Simulation summary

With r2SCAN, we obtain for YTi2As3 (I4/mmm) (on the lattice of YSc2As3) a density of states within about 0.2 eV of the Fermi level of 0.933 states/eV per atom. Calculations on trigonal Ta3CrW2C3 (P3m1) with HSE06 yield a density of states within about 0.2 eV of the Fermi level of 0.274 states/eV per atom.